First-principles data

1. ferroelectric orthorhombic hafnium oxide, Ta_Hf, charge 0, spin 1/2, about C1 symmetry, nucleus: Ta with 7 O at 2.02 to 2.25 Å, part of the defect and with the most spin: DFT-HSE06 (remark: transition-metal guests' couplings missed their lab check; much of the isotropic part may be the PAW potential's error; the PAW potential made test molecules' isotropic parts too large; the electron may be partly the host's own; the orbital term is left out, and may be large; the isotropic part lacks core polarization; in a test radical the isotropic part was over 25% off the all-electron value) A(¹⁸¹Ta) principal component (smallest in magnitude) -357 MHz, ¹⁸¹Ta principal hyperfine constant of second-largest magnitude -445 MHz, ¹⁸¹Ta hyperfine tensor principal value of largest magnitude -630 MHz
2. aluminum nitride, Ta_Al, charge +1, spin 1/2, about Cs symmetry, nucleus: Ta with 5 N at 1.96 to 2.78 Å, part of the defect and with the most spin: DFT-HSE06 (remark: transition-metal guests' couplings missed their lab check; much of the isotropic part may be the PAW potential's error; the PAW potential made test molecules' isotropic parts too large; the orbital term is left out, and may be large; the isotropic part lacks core polarization; in a test radical the isotropic part was over 25% off the all-electron value) A(¹⁸¹Ta) principal component (smallest in magnitude) -230 MHz, ¹⁸¹Ta principal hyperfine constant of second-largest magnitude -315 MHz, ¹⁸¹Ta hyperfine tensor principal value of largest magnitude -456 MHz